| Formula | Case | Theory | Remark | Lower limit of log10 of the uptake rate on TiN(100) over that on Si3N4 (350 °C) | Upper limit of log10 of the uptake rate on TiN(100) over that on Si3N4 (350 °C) |
|---|---|---|---|---|---|
| bare TiN(100) versus amorphous Si3N4 with 4.3 NH2 and 4.3 NH per nm² | initial uptake of RuO4 after the inhibitor thiophene (100 Pa; a full layer wherever it stays), precursor at 10 Pa | transition-state theory on rev-vdW-DF2//r2SCAN+rVV10 (no better than guessing on published processes) | this method missed its lab check on sticking probabilities; first steps on ideal surfaces, not a film's selectivity; one patch of a glass that a learned potential made; the limits are for a further step that takes 1 s or no time; the slab has a lower form; this approach missed its lab check on selectivity | 7.8 | 10.1 |